compound & symmetry & method & volume [Å³ per atom] \\
\hline
ruthenium cobalt nickel germanide RuCoNiGe6 & P3m1, trigonal & SevenNet-l3i5 (machine-learned potential) & 15.7 \\